[DFT-PBEsol] wurtzite ZnO with Mg on 66.7% of the cation sites, (0001) film at +2% biaxial strain, one quasi-random Mg32Zn16O48 cell, single domain (remark: not checked against measurements): piezoelectric stress coefficient e33 = 2.24 C/m², piezoelectric stress coefficient e31 = -0.65 C/m², piezoelectric stress coefficient e15 = -0.33 C/m², effective e31 of a clamped film = -2.97 C/m²
[DFT (r2SCAN)] polar orthorhombic (Pca21) Hf0.5Zr0.5O2 with La on 6.25% of the cation sites and compensating vacancies on 1.56% of the O sites, (111) film with ε_xx = ε_yy = -2% in the film plane, one quasirandom Hf15Zr15La2O63 supercell, monodomain, index 1 for the long axis, index 3 for the polarization direction relative to fluorite (remark: not checked against measurements): piezoelectric stress coefficient e33 = -1.49 C/m², piezoelectric stress coefficient e31 = -1.27 C/m², piezoelectric stress coefficient e32 = -1.74 C/m², piezoelectric stress coefficient e15 = -0.18 C/m², piezoelectric stress coefficient e24 = 0.67 C/m²
[DFT (LDA)] (Zn, Ge)-codoped w-GaN with Zn on 4.17% and Ge on 4.17% of cation sites, zero external stress, random alloy modelled by one Ga44Zn2Ge2N48 SQS, no domain walls (remark: not checked against measurements): piezoelectric stress coefficient e33 = 0.80 C/m², piezoelectric stress coefficient e31 = -0.46 C/m², piezoelectric stress coefficient e15 = -0.32 C/m², effective e31 of a clamped film = -0.66 C/m²
[r2SCAN+rVV10] wurtzite AlN with B on 16.7% of the cation sites and Gd on 16.7% of the cation sites, stress-free, one quasi-random Al32B8Gd8N48 cell, single domain (remark: not checked against measurements): piezoelectric stress coefficient e33 = 1.61 C/m², piezoelectric stress coefficient e31 = -0.45 C/m², piezoelectric stress coefficient e15 = -0.40 C/m², effective e31 of a clamped film = -1.09 C/m²